Formula & Space group & Functional & Remark & Result \\
\hline
BiBr5CdClIn & P1 & r²SCAN+SOC & - & electron effective mass 1.05 m_e \\
CdGa2Sc3 & P4/mmm & PBEsol & - & formation energy -0.54 eV/atom \\
CNNbTi & P-3m1 & PBEsol & without LO-TO splitting & highest zone-center phonon 695 cm-1 \\
AlCuInLiS4 & I-4 & r2SCAN & - & formation energy -1.07 eV/atom \\